Calculated properties

Within LDA on r2SCAN+rVV10 geometries, O_i at the (100) 180° domain wall in Pca2₁ Hf0.5Zr0.5O2 (tetragonal pattern reversed, polar layers in register, cation planes alternating along c, charge -2, defect at (0, 0, 0.5) in the non-polar parent cell, one defect per 51 Å² of wall, wall moving with O crossing the cation plane) (remark: not checked against measurements; the extra O can hold its layer partly reversed; the wall slides freely from some places; a well on the path isn't counted; uncorrected for its images' field, which can attract the wall) is found to have an Ea for domain-wall motion past the defect (overall, easy direction) of 0.535 eV and an overall energy barrier for the domain wall to pass the defect, harder direction of 0.571 eV.